Within r²SCAN, YLuO2F2 (R3m, #160) is found to have an atomic volume of 12.7 Å³ per atom.
Within r2SCAN+rVV10, PtS (R-3m) is found to have a bulk elastic modulus of 75 GPa.
The (103) face of Al8NiHo2 (P4/mmm, #123) (without spin polarization) was studied in r²SCAN, where its work function φ equals 3.97 eV.
Interstitial Zn in Ca5Zr3F22 (P21212) was studied in the study of a defect (r2SCAN, against HSE06's band edges), where its formation energy of the defect with the Fermi level at mid-gap, under growth conditions that favour it equals -0.01 eV and its interstitial formation energy at mid-gap (elemental reference) equals -0.01 eV.
Y3Te2 (Pnma, #62) was studied in r2SCAN+rVV10, where its atomic volume equals 28.3 Å³ per atom.
Al2InAu6 (C2/c, #15) was studied in r2SCAN+rVV10, where its atomic volume equals 18.0 Å³ per atom.
Within r²SCAN, Be31FeO32 (Fmm2) is found to have an atomic volume of 7.3 Å³ per atom.
Within r²SCAN, W3Ge4 (I4/mmm, #139) is found to have a shear modulus μ of 154 GPa and a tensile modulus of 370 GPa.
Within r²SCAN, Sr3TeO6 (P21/c, #14) is found to have a depth of the in-gap state of the self-trapped hole of 2.04 eV, a self-trapped hole (STH) binding energy of 0.75 eV and an O-centered hole polaron level depth of 2.04 eV.
The (113) face of MoTa2Ti3B4 (Amm2, #38) was studied in r²SCAN, where its surface energy σ equals 3.06 J/m2.
Within band alignment in G0W0 (on r2SCAN's bands), the (010) face of pyroxene-type GaBiO3 (remark: about 1.7 eV less on a face of like energy) is found to have an E_CBM − E(H⁺/H₂) at pH 7 (G0W0, vacuum energy scale) of 1.63 eV.
Within r2SCAN+rVV10, CrSeI (Pmmn, #59) is found to have a shear modulus μ of 21 GPa and a tensile modulus of 50 GPa.